Calculated properties

m-HfO2, substitutional Nb impurity at the Hf site next to a substitutional La impurity at the Hf site, charge -1, spin 1/2, about C1 symmetry, nucleus: O with 3 Hf at 2.07 to 2.32 Å, 1 Nb at 2.27 Å and 1 O at 2.37 Å, 2.27 Å from the atom with the most spin by hybrid DFT (HSE06) -> ¹⁷O Fermi contact term 0.08 MHz, ¹⁷O anisotropic hfi parameter (A∥ − a)/2 -3.01 MHz, N↑ − N↓ in the atom's Voronoi cell 0.027 electrons, site-projected net spin of p character (PAW sphere) 0.005 electrons